Computed values

Cd2ZnS3 (space group P3m1), As substituting for S (next to 4 Cd), 1 in 12 / DFT-PBEsol (remark: doubtful: the moment doesn't fit the electron count, so bands are partly filled on this k-mesh) / net spin moment of the cell: 0.556 μB / largest spin moment on one atom: 0.150 μB
In5P2AsSb2 (space group Cm), neutral In vacancy (next to 1 As and 3 Sb), 30-atom cell / r²SCAN+D3(BJ) (remark: doubtful: the moment doesn't fit the electron count, so bands are partly filled on this k-mesh) / net spin moment of the cell: 0.777 μB / largest spin moment on one atom: 0.142 μB
Li5TaO5 (space group C2/m), F substituting for O (site 2 of 3), 10% F / DFT-PBEsol (remark: doubtful) / net spin moment of the cell: 0.942 μB
β-Mn$_{2}$V$_{2}$O$_{7}$ (space group C2/m), neutral vacant vanadium site (Va$_{\mathrm{V}}$), 33 atoms per supercell / DFT-r2SCAN (remark: not the ground state) / net spin moment of the cell: 25 μB / largest spin moment on one atom: 4.096 μB